Simulation summary

[r2SCAN meta-GGA] In5Sn2 [C2/m], neutral H interstitial, 28-atom cell, In-rich: ΔE_f = 0.7 eV
[r2SCAN+D3(BJ)] YGeS [#129]: mean density of states in a window of roughly ±0.2 eV centred on E_F = 0.316 states/eV per atom
[HSE06 hybrid DFT] RuCoSr3O6 [#167], Nb atom occupying a Ru lattice site, substituted fraction x = 1/4: net spin magnetisation per cell = 17 μ_B, maximum local spin moment = 2.707 μ_B
[PET-OMat-S (machine-learned potential)] ordered In0.4Al0.6N (100) surface [#5], 7.3 Å thick film: surface energy per unit area = 2.4 J/m²
[vdW-DF-cx] HfMoSn3Se10 [Cm], sheet, 2 layers: work function = 5.6 eV
[r2SCAN meta-GGA] NiCa2C2 [#164]: incompressibility = 79 GPa
[SCAN+rVV10] ordered Na0.125Li0.875O [#44] (remark: doubtful: it includes the strain energy of another functional's geometry): formation enthalpy = -1.5 eV/atom
[r2SCAN meta-GGA] IrSc2Mg [#225]: lattice parameter a = 6.673 Å, density = 6.850 g/cc, average nearest-neighbour interatomic distance = 2.889 Å, minimum distance between any two atoms = 2.889 Å
[r2SCAN meta-GGA] Al3GaInSb5 (010) surface [#8], 8.8 Å thick film: valence band maximum below the vacuum level = 5.0 eV
[HSE06 hybrid DFT] PbUO4 [#57], Ga atom occupying a Pb lattice site, substituted fraction x = 1/4 (remark: doubtful): calculated largest eigenvalue gap in the neighborhood of the Fermi level = 1.668 eV
[MACE-MPA-0 (machine-learned potential)] Zn3Ti3N [#227]: formation enthalpy = -0.7 eV/atom
[r2SCAN meta-GGA] SnBaS3 [#62]: onset of the high-absorption region (α ≥ 10/μm) = 2.828 eV, R at 589 nm = 22.58 %, optical constant n at 589 nm = 2.795, imaginary part of the refractive index at 589 nm = 0.196, optical constant n at 193 nm = 2.133, imaginary part of the refractive index at 193 nm = 2.267
[DFT-LDA] ZrMgN2 (101) surface [#141], 12.0 Å thick film: valence band maximum below the vacuum level = 4.5 eV
[r2SCAN meta-GGA] GaAl2Zn3Hf [#12]: cell volume per atom = 18 Å³ per atom
[HSE06 hybrid DFT] PbZrO3 (lead zirconate) [#14], (100) surface plane, 13.9 Å thick film: electron affinity χ = 1.9 eV
[GGA-PBEsol] NiO (nickel oxide) [#225] (remark: not the ground state): mean density of states in a window of roughly ±0.4 eV centred on E_F = 0.889 states/eV per atom, DOS spin polarization near E_F = -20.05 %, maximum local spin moment = 0.844 μ_B [measured: ordered moment = 1.9 μB (for Ni)]